DFT results

amorphous InGaZnO4, Zn atom (bonded to 5 O; 1.93 Å from the defect) at an O vacancy (charge +2; the missing O was bonded to 1 Ga and 2 Zn; nearest metals Zn at 1.9 Å, Ga at 2.1 Å, Zn at 2.6 Å, Zn at 2.8 Å and Zn at 3.3 Å)
functional: r2SCAN
remark: not checked against measurements; a learned potential made the glass; without the cell's charged background, about 0.2 eV higher per unit of positive charge; with the core hole its sign may differ
initial-state contribution to the Zn 1s binding energy shift from the average over Zn atoms in the defect-free film: 0.14 eV
initial-state Zn 1s core-level shift (CLS) from the same atom's binding energy in the pristine structure: 0.28 eV